Ca3AsP2 (P-62m); DFT-r2SCAN; calculated widest gap in the density of states around EF 0.532 eV; calculated energy separation between the highest filled and lowest empty states 0.532 eV
Ta₃Ti₅C₄ (R3m, No. 160), neutral V_Ti center (site 3 of 3), supercell of 24 atoms; DFT (LDA) (remark: doubtful: the average over energy may be far from the value at the Fermi level itself, and can even change the other way); N(E) within ~0.4 eV of EF 0.619 states/eV per atom